Calculated properties

compound, space group, case, theory, largest local spin magnetic moment μ_spin [μ_B]
nickel metasilicate, R-3, "ε = -2.25% along [0001], all other strain components zero", WC, 1.577